Calculated properties

WNi2 (Immm) by vdW-DF-cx → mean density of states in a window of roughly ±0.2 eV centred on EF 0.613 states/eV per atom, mean carrier speed at the Fermi energy 4.103 10⁵ m/s
Pt3Ag2 (P-3m1, no. 164) by WC → mean density of states in a window of roughly ±0.2 eV centred on EF 0.866 states/eV per atom
alpha-tungsten diphosphide by LDA → mean density of states in a window of roughly ±0.2 eV centred on EF 0.294 states/eV per atom
TbRu2B2 (I4/mmm, no. 139), on the lattice of TbFe2B2 by HSE06 → mean density of states in a window of roughly ±0.2 eV centred on EF 0.783 states/eV per atom, spin polarization P close to the Fermi level -44.91 %, largest on-site spin moment 6.264 μ_B